{"formula": "Si–Si bond cleavage by water in the presence of aqueous F⁻ in the Si model cluster Si(SiH3)(OH)2-SiH3", "case": "associative pathway, 3 additional explicit waters, etchant concentration 1 mol/L", "xc": "r2SCAN-D4/SMD//B3LYP-D4", "remark": "this method missed its lab check", "maximum Gibbs energy rise from the reactants or any minimum to a later transition state at 25 °C [kJ mol⁻¹]": 68.0, "log10 of the pseudo-first-order Eyring rate constant per bond in s⁻¹ at 25 °C and 1 mol/L etchant": 0.9}
{"formula": "the aqueous cleavage of the Si-O bond of SiF3-OSi(NH2)3 (a cluster model of silicon oxynitride) by HF2⁻", "case": "3 further explicit waters, etchant at 1 mol/L, associative path", "xc": "ωB97M-V/C-PCM//B3LYP-D4", "remark": "this method missed its lab check", "maximum Gibbs energy rise from the reactants or any minimum to a later transition state at 25 °C [kJ mol⁻¹]": 61.1, "log10 of the pseudo-first-order Eyring rate constant per bond in s⁻¹ at 25 °C and 1 mol/L etchant": 2.1}